Simulation summary

Calculations on gaseous Ni(PH3) (name: (phosphine)nickel) with r2SCAN-D4//ωB97X-D3(BJ) (remark: not checked against measurements; another form is lower in this method) yield an anion vertical detachment energy (the anion is in loosely held pieces) of 1.20 eV.